DFT results

At the DFT (PBEsol) level, Cs2NiBr5 [I4mm] shows a wavenumber of the lowest-lying optical phonon at the Brillouin zone centre (negative if imaginary) of 31.66 1/cm.
According to HSE06 hybrid DFT, a PbSnS2(010) slab [C2/m] (16.4 Å thin film) (remark: doubtful: it includes the strain energy of another functional's geometry) has a γ_surf of 0.11 J m-2.